Simulation summary

According to optB88-vdW, MoW3Se2Te6 (Pm) (remark: doubtful: it includes the strain energy of another functional's geometry) has a heat of formation of -0.13 eV per atom.
At the MACE-MPA-0 (machine-learned potential) level, NiCoLa2Se6 (R-3) shows a heat of formation of -1.03 eV per atom.
According to PET-OMat-S (machine-learned potential), SnAuAg (I4/mmm) has a heat of formation of -0.12 eV per atom.
According to GGA-PBEsol, Ag3PTe4 (I-42m) has a heat of formation of 0.07 eV per atom.
According to optB88-vdW, AlGa2N3 (P63mc) (remark: doubtful: it includes the strain energy of another functional's geometry) has a heat of formation of -1.08 eV per atom.
At the PET-OMat-S (machine-learned potential) level, Hg3Cd3SeTe5 (Cm) shows a heat of formation of -0.31 eV per atom.
According to PET-OMat-S+D3(BJ) (machine-learned potential), In8Te4Se3S (P3m1) has a heat of formation of -0.38 eV per atom.
At the GGA-PBEsol level, Ni3Pd3Sn2 (Pmm2) shows a heat of formation of -0.31 eV per atom.
According to GGA-PBE, MoWO6 (Fm-3m) has a heat of formation of -1.97 eV per atom.
According to rev-vdW-DF2, HfSi4C3Ge2 (R3m) has a heat of formation of 0.04 eV per atom.
At the GGA-PBE level, AgLi4Cl5 (R-3m) shows a heat of formation of -1.55 eV per atom.
At the GGA-PBEsol level, BiRuSc2O6 (R3) shows a heat of formation of -2.24 eV per atom.
At the GGA-PBEsol level, Co2RhRu (P3m1) shows a heat of formation of 0.09 eV per atom.
At the PBE+U level, In8NiEu2 (P4/mmm) shows a heat of formation of -0.30 eV per atom.
At the MACE-MPA-0 (machine-learned potential) level, In3BiO6 (R3) shows a heat of formation of -1.61 eV per atom.
According to r²SCAN, NiFeSi4 (R-3m) has a heat of formation of -0.28 eV per atom.
At the r²SCAN level, NbHf5N6 (C2/m) shows a heat of formation of -1.88 eV per atom.
At the SevenNet-l3i5 (machine-learned potential) level, SnTi2Li4SiO10 (P-4m2) shows a heat of formation of -2.45 eV per atom.
At the PET-OMAD-S (machine-learned potential) level, Al2Ga3NP4 (R3m) shows a heat of formation of -0.40 eV per atom.
In the lab, TiO2 (I41/amd) shows a formation enthalpy of -939.7 kJ/mol, or -3.246 eV/atom (anatase, 298 K). At the GGA-PBEsol level, anatase (titania) shows a heat of formation of -3.11 eV per atom.
At the vdW-DF level, Ga2Se2Te (R-3m) shows a heat of formation of -0.35 eV per atom.
According to DFT-LDA, Al3TaTi2 (P4/mmm) has a heat of formation of -0.36 eV per atom.
At the rev-vdW-DF2 level, Co3Ag2F8 (R-3m) shows a heat of formation of -1.50 eV per atom.
At the GGA-PBE level, HgLiNa (P-6m2) shows a heat of formation of -0.19 eV per atom.